compound; symmetry; system; theory; result
Hf3Ge; P42/n; -; DFT (PBEsol); "G-modulus 64 GPa; Young's modulus 166 GPa"
L11 PtPd; -; interstitial H (H(i)); DFT (r2SCAN); "E_bind (single H interstitial) -0.13 eV; partial atomic volume of a single added H atom 3.3 Å³; ΔM_tot of the cell on adding one H atom -0.85 μ_B"